| compound | case | theory | remark | result |
|---|---|---|---|---|
| amorphous phase of In-Ga-Zn-O with 3:2:1 cation stoichiometry | O atom (bonded to 1 In, 1 Ga and 1 Zn at 1.82 to 2.14 Å) (the lower in coupling of 2 such), undefected host, quenched structure no. 6 | HSE06 on r2SCAN geometries | such values missed their lab check; a learned potential made the glass | quadrupole coupling C_Q of ¹⁷O 4.68 MHz |
| amorphous In-Ga-Zn oxide (In:Ga:Zn = 2:1:1) | O atom (bonded to 3 In; 3.48 Å from the defect) at an O vacancy holding one H (charge -1; as H on metal; the missing O was bonded to 1 In, 1 Ga and 1 Zn; nearest metals Ga at 1.5 Å, In at 1.9 Å, Zn at 2.4 Å, Ga at 3.4 Å and Ga at 3.6 Å) | HSE06 on r2SCAN geometries | such values missed their lab check; a learned potential made the glass; it may ionize in a larger cell; metals trap two of the electrons, and in HSE06 such forms are almost never as stable as charge +1 | quadrupole coupling C_Q of ¹⁷O 3.90 MHz |
| amorphous phase of In-Ga-Zn-O with 2:3:1 cation stoichiometry | O atom (bonded to 1 In and 2 Ga; 2.60 Å from the defect) at an O vacancy holding one H (charge +1; as H on metal; the missing O was bonded to 2 In and 2 Ga; nearest metals Ga at 1.9 Å, Ga at 2.2 Å, In at 2.4 Å, In at 2.4 Å and Zn at 3.5 Å) | HSE06 on r2SCAN geometries | such values missed their lab check; a learned potential made the glass | quadrupole coupling C_Q of ¹⁷O 4.38 MHz |
| amorphous InGaZnO4 | O atom (bonded to 2 Ga and 1 Zn; 3.21 Å from the defect) at an O vacancy with one H 2.1 Å away (charge -1; as H on metal; the missing O was bonded to 1 Ga and 2 Zn; the metals nearest to the vacant site are Zn at 1.4 Å, Ga at 1.6 Å, Zn at 2.8 Å, Zn at 3.4 Å and Zn at 3.6 Å) | LAK on r2SCAN geometries | such values missed their lab check; a learned potential made the glass; metals trap two of the electrons, and in HSE06 such forms are almost never as stable as charge +1; the sign means little, as η is near 1 | quadrupole coupling C_Q of ¹⁷O -2.71 MHz |
| a-In-Zn-O (cation ratio In:Zn = 2:1) | O atom (bonded to 3 In and 1 Zn; 3.34 Å from the defect) at interstitial H (charge -1; as a hydroxyl; nearest metals Zn at 2.4 Å, In at 2.5 Å, Zn at 2.6 Å, In at 2.8 Å and In at 3.1 Å) | HSE06 on r2SCAN geometries | such values missed their lab check; a learned potential made the glass; metals trap two of the electrons, and in HSE06 such forms are almost never as stable as charge +1; includes a lasting rearrangement of the glass | quadrupole coupling C_Q of ¹⁷O -2.15 MHz |
| a-In-Ga-O (cation ratio In:Ga = 1:1) | O atom (bonded to 2 In and 1 Ga; 2.87 Å from the defect) at an O vacancy (charge +2; the missing O was bonded to 2 In and 1 Ga; nearest metals In at 2.3 Å, In at 2.4 Å, Ga at 3.3 Å, In at 3.4 Å and In at 3.6 Å) | DFT-r2SCAN | such values missed their lab check; a learned potential made the glass | quadrupole coupling C_Q of ¹⁷O 6.49 MHz; field-gradient asymmetry η 0.44 |
| a-Ga-Zn-O (cation ratio Ga:Zn = 1:1) | O atom (bonded to 2 Ga and 1 Zn at 1.85 to 2.11 Å), undefected host, quenched structure no. 6 | HSE06 on r2SCAN geometries | such values missed their lab check; a learned potential made the glass | quadrupole coupling C_Q of ¹⁷O 5.13 MHz |
| amorphous In-Ga-Zn oxide (In:Ga:Zn = 2:1:3) | O atom (bonded to 2 In and 1 Ga; 2.79 Å from the defect) at interstitial H (charge +1; as a hydroxyl; nearest metals Zn at 2.4 Å, Ga at 2.4 Å, In at 2.4 Å, Zn at 2.6 Å and In at 2.7 Å) | LAK on r2SCAN geometries | such values missed their lab check; a learned potential made the glass; includes a lasting rearrangement of the glass; the sign means little, as η is near 1 | quadrupole coupling C_Q of ¹⁷O -4.77 MHz |
| a-In-Ga-O (cation ratio In:Ga = 1:2) | O atom (bonded to 3 Ga; 2.77 Å from the defect) at an O vacancy (charge 0; the missing O was bonded to 3 Ga; nearest metals Ga at 1.4 Å, Ga at 1.6 Å, Ga at 2.3 Å, In at 3.2 Å and In at 3.7 Å) | DFT-r2SCAN | such values missed their lab check; a learned potential made the glass; includes a lasting rearrangement of the glass | quadrupole coupling C_Q of ¹⁷O 6.34 MHz; field-gradient asymmetry η 0.15 |
| a-In-Ga-O (cation ratio In:Ga = 1:5) | O atom (bonded to 3 Ga; 2.93 Å from the defect) at an O vacancy (charge 0; the missing O was bonded to 3 Ga; nearest metals Ga at 1.4 Å, Ga at 1.8 Å, Ga at 2.2 Å, Ga at 3.4 Å and Ga at 3.4 Å) | LAK on r2SCAN geometries | such values missed their lab check; a learned potential made the glass | quadrupole coupling C_Q of ¹⁷O 5.10 MHz |
| amorphous Ga-Zn oxide (Ga:Zn = 2:1) | O atom (bonded to 2 Ga and 1 Zn; 3.73 Å from the defect) at an O vacancy (charge +2; the missing O was bonded to 3 Ga and 1 Zn; nearest metals Ga at 2.4 Å, Ga at 2.4 Å, Ga at 2.5 Å, Zn at 2.7 Å and Zn at 3.0 Å) | DFT-r2SCAN | such values missed their lab check; a learned potential made the glass; includes a lasting rearrangement of the glass | quadrupole coupling C_Q of ¹⁷O 5.37 MHz; field-gradient asymmetry η 0.16 |
| a-In-Zn-O (cation ratio In:Zn = 1:2) | O atom (bonded to 4 Zn; 3.18 Å from the defect) at an O vacancy (charge +2; the missing O was bonded to 2 In and 2 Zn; nearest metals Zn at 2.1 Å, Zn at 2.3 Å, In at 2.4 Å, In at 2.4 Å and Zn at 2.8 Å) | DFT-r2SCAN | such values missed their lab check; a learned potential made the glass; includes a lasting rearrangement of the glass | quadrupole coupling C_Q of ¹⁷O 2.18 MHz; field-gradient asymmetry η 0.47 |
| amorphous phase of In-Ga-Zn-O with 10:1:1 cation stoichiometry | O atom (bonded to 3 In and 1 Ga; to 4 In without the defect; 2.27 Å from the defect) at an O vacancy holding two H (charge 0; as two H on metals; the missing O was bonded to 2 Ga and 1 Zn; nearest metals Ga at 1.6 Å, Ga at 2.1 Å, Zn at 2.1 Å, Ga at 3.2 Å and In at 3.5 Å) | HSE06 on r2SCAN geometries | such values missed their lab check; a learned potential made the glass; includes a lasting rearrangement of the glass | quadrupole coupling C_Q of ¹⁷O -2.79 MHz |
| a-In-Zn-O (cation ratio In:Zn = 5:1) | O atom (bonded to 2 In and 1 Zn; to 3 In and 1 Zn without the defect; 3.52 Å from the defect) at interstitial H (charge +1; as a hydroxyl; nearest metals Zn at 2.4 Å, In at 2.6 Å, In at 2.7 Å, In at 3.0 Å and In at 3.1 Å) | HSE06 on r2SCAN geometries | such values missed their lab check; a learned potential made the glass | quadrupole coupling C_Q of ¹⁷O 4.11 MHz |
| amorphous phase of In-Ga-Zn-O with 1:3:6 cation stoichiometry | O atom (bonded to 1 In, 1 Ga and 1 Zn; 3.20 Å from the defect) at interstitial H (charge +1; as a hydroxyl; nearest metals Ga at 2.5 Å, Zn at 2.6 Å, In at 3.0 Å, Zn at 3.0 Å and Zn at 3.1 Å) | HSE06 on r2SCAN geometries | such values missed their lab check; a learned potential made the glass | quadrupole coupling C_Q of ¹⁷O 5.77 MHz |
| amorphous In-Zn oxide (In:Zn = 1:1) | O atom (bonded to 1 In and 3 Zn; 3.93 Å from the defect) at interstitial H (charge -1; as a hydroxyl; nearest metals Zn at 2.5 Å, Zn at 2.5 Å, In at 2.6 Å, In at 2.9 Å and In at 3.1 Å) | HSE06 on r2SCAN geometries | such values missed their lab check; a learned potential made the glass; it may ionize in a larger cell; metals trap two of the electrons, and in HSE06 such forms are almost never as stable as charge +1; includes a lasting rearrangement of the glass | quadrupole coupling C_Q of ¹⁷O -0.79 MHz |
| a-Ga-Zn-O (cation ratio Ga:Zn = 1:5) | O atom (bonded to 4 Zn; 3.23 Å from the defect) at an O vacancy (charge 0; the missing O was bonded to 1 Ga and 3 Zn; nearest metals Ga at 1.5 Å, Zn at 1.6 Å, Zn at 2.7 Å, Zn at 2.8 Å and Zn at 3.1 Å) | HSE06 on r2SCAN geometries | such values missed their lab check; a learned potential made the glass | quadrupole coupling C_Q of ¹⁷O -1.77 MHz |
| amorphous phase of In-Ga-Zn-O with 3:1:1 cation stoichiometry | O atom (bonded to 3 In and 1 Zn; 3.87 Å from the defect) at interstitial H (charge +1; as a hydroxyl; nearest metals In at 2.6 Å, In at 2.6 Å, In at 2.6 Å, Ga at 2.7 Å and In at 2.8 Å) | DFT-r2SCAN | such values missed their lab check; a learned potential made the glass; includes a lasting rearrangement of the glass | quadrupole coupling C_Q of ¹⁷O 2.96 MHz; field-gradient asymmetry η 0.36 |
| amorphous In-Ga oxide (In:Ga = 2:1) | O atom (bonded to 2 In and 1 Ga; 3.69 Å from the defect) at interstitial H (charge -1; as a hydroxyl; nearest metals Ga at 2.5 Å, In at 2.7 Å, In at 2.8 Å, In at 3.0 Å and In at 3.1 Å) | HSE06 on r2SCAN geometries | such values missed their lab check; a learned potential made the glass; it may ionize in a larger cell; metals trap two of the electrons, and in HSE06 such forms are almost never as stable as charge +1; includes a lasting rearrangement of the glass | quadrupole coupling C_Q of ¹⁷O 4.44 MHz |
| amorphous phase of In-Ga-Zn-O with 1:1:2 cation stoichiometry | O atom (bonded to 1 In and 3 Zn; 2.96 Å from the defect) at an O vacancy (charge +2; the missing O was bonded to 2 In and 1 Ga; nearest metals In at 2.3 Å, In at 2.3 Å, Ga at 3.2 Å, Ga at 3.3 Å and Ga at 3.3 Å) | HSE06 on r2SCAN geometries | such values missed their lab check; a learned potential made the glass; includes a lasting rearrangement of the glass | quadrupole coupling C_Q of ¹⁷O -3.56 MHz |
| a-In-Zn-O (cation ratio In:Zn = 1:3) | O atom (bonded to 4 Zn; 2.61 Å from the defect) at an O vacancy with one H 2.5 Å away (charge -1; as H on metal; the missing O was bonded to 1 In and 3 Zn; the metals nearest to the vacant site are Zn at 1.5 Å, Zn at 1.7 Å, In at 2.1 Å, Zn at 2.1 Å and Zn at 3.1 Å) | LAK on r2SCAN geometries | such values missed their lab check; a learned potential made the glass; it may ionize in a larger cell; metals trap two of the electrons, and in HSE06 such forms are almost never as stable as charge +1 | quadrupole coupling C_Q of ¹⁷O 1.59 MHz |
| amorphous phase of In-Ga-Zn-O with 5:1:6 cation stoichiometry | O atom (bonded to 1 In and 3 Zn at 1.95 to 2.29 Å), undefected host, quenched structure no. 5 | HSE06 on r2SCAN geometries | such values missed their lab check; a learned potential made the glass | quadrupole coupling C_Q of ¹⁷O 4.00 MHz |
| amorphous In-Ga-Zn oxide (In:Ga:Zn = 4:2:3) | O atom (bonded to 1 In, 1 Ga and 1 Zn; 2.41 Å from the defect) at interstitial H (charge +1; as a hydroxyl; nearest metals In at 2.6 Å, In at 2.7 Å, In at 2.8 Å, In at 2.9 Å and Ga at 3.1 Å) | LAK on r2SCAN geometries | such values missed their lab check; a learned potential made the glass | quadrupole coupling C_Q of ¹⁷O 4.62 MHz |
| a-Ga-Zn-O (cation ratio Ga:Zn = 1:2) | O atom (bonded to 1 Ga and 2 Zn at 1.87 to 2.06 Å), undefected host, quenched structure no. 7 | HSE06 on r2SCAN geometries | such values missed their lab check; a learned potential made the glass | quadrupole coupling C_Q of ¹⁷O -3.24 MHz |
| a-Ga-Zn-O (cation ratio Ga:Zn = 5:1) | O atom (bonded to 2 Ga and 1 Zn; 3.17 Å from the defect) at interstitial H (charge -1; as a hydroxyl; nearest metals Zn at 2.2 Å, Ga at 2.6 Å, Ga at 2.7 Å, Ga at 2.8 Å and Ga at 2.9 Å) | HSE06 on r2SCAN geometries | such values missed their lab check; a learned potential made the glass; metals trap two of the electrons; includes a lasting rearrangement of the glass | quadrupole coupling C_Q of ¹⁷O 6.12 MHz |
| a-In-Zn-O (cation ratio In:Zn = 1:5) | O atom (bonded to 1 In and 2 Zn; to 2 In and 2 Zn without the defect; 1.58 Å from the defect) at interstitial H (charge +1; as a hydroxyl; nearest metals Zn at 2.3 Å, Zn at 2.4 Å, In at 2.5 Å, In at 2.7 Å and Zn at 2.9 Å) | HSE06 on r2SCAN geometries | such values missed their lab check; a learned potential made the glass | quadrupole coupling C_Q of ¹⁷O -3.40 MHz |
| amorphous phase of In-Ga-Zn-O with 1:2:1 cation stoichiometry | O atom (bonded to 2 In and 1 Zn; 2.93 Å from the defect) at an O vacancy holding one H (charge +1; as H on metal; the missing O was bonded to 2 In, 1 Ga and 1 Zn; nearest metals Zn at 2.0 Å, In at 2.2 Å, In at 2.3 Å, Ga at 2.5 Å and In at 3.3 Å) | DFT-r2SCAN | such values missed their lab check; a learned potential made the glass | quadrupole coupling C_Q of ¹⁷O 4.74 MHz; field-gradient asymmetry η 0.26 |
| Ga<sub>2</sub>O<sub>3</sub> with an amorphous structure | O atom (bonded to 3 Ga; 3.22 Å from the defect) at an O vacancy holding one H (charge -1; as H on metal; the missing O was bonded to 3 Ga; nearest metals Ga at 1.7 Å, Ga at 1.7 Å, Ga at 2.0 Å, Ga at 3.3 Å and Ga at 3.3 Å) | LAK on r2SCAN geometries | such values missed their lab check; a learned potential made the glass; metals trap two of the electrons | quadrupole coupling C_Q of ¹⁷O 3.72 MHz |
| amorphous phase of In-Ga-Zn-O with 4:1:1 cation stoichiometry | O atom (bonded to 2 In and 1 Ga at 1.89 to 2.10 Å), undefected host, quenched structure no. 6 | HSE06 on r2SCAN geometries | such values missed their lab check; a learned potential made the glass | quadrupole coupling C_Q of ¹⁷O 2.59 MHz |
| a-In-Ga-O (cation ratio In:Ga = 3:1) | O atom (neighbours Ga at 1.87 Å (which has 4 O), Ga at 2.12 Å (5 O), In at 2.16 Å (4 O), In at 2.38 Å (5 O); 2.46 Å from the defect) at interstitial H (charge -1; as H on metal; nearest metals In at 1.9 Å, In at 2.0 Å, Ga at 2.7 Å, In at 3.2 Å and In at 3.2 Å) | DFT-r2SCAN | such values missed their lab check; a learned potential made the glass; usually not the lowest form at this charge; includes a lasting rearrangement of the glass; the sign means little, as η is near 1 | quadrupole coupling C_Q of ¹⁷O 2.62 MHz; field-gradient asymmetry η 0.91 |
| amorphous phase of In-Ga-Zn-O with 1:4:1 cation stoichiometry | O atom (neighbours Ga at 1.85 Å (which has 4 O), Ga at 1.92 Å (4 O), Ga at 2.06 Å (4 O); 2.32 Å from the defect) at an O vacancy holding one H (charge +1; as H on metal; the missing O was bonded to 3 Ga and 1 Zn; nearest metals Ga at 1.8 Å, Ga at 2.0 Å, Ga at 2.4 Å, Zn at 2.6 Å and Ga at 3.6 Å) | LAK on r2SCAN geometries | such values missed their lab check; a learned potential made the glass | quadrupole coupling C_Q of ¹⁷O 5.70 MHz; field-gradient asymmetry η 0.64 |
| amorphous phase of In-Ga-Zn-O with 2:1:2 cation stoichiometry | O atom (neighbours Ga at 1.83 Å (which has 4 O), Zn at 1.91 Å (4 O), Zn at 1.97 Å (4 O); 3.27 Å from the defect) at an O vacancy holding one H (charge +1; as H on metal; the missing O was bonded to 1 In, 1 Ga and 1 Zn; nearest metals Ga at 1.7 Å, In at 2.3 Å, Zn at 2.4 Å, In at 3.3 Å and Zn at 3.3 Å) | LAK on r2SCAN geometries | such values missed their lab check; a learned potential made the glass | quadrupole coupling C_Q of ¹⁷O -4.07 MHz; field-gradient asymmetry η 0.79 |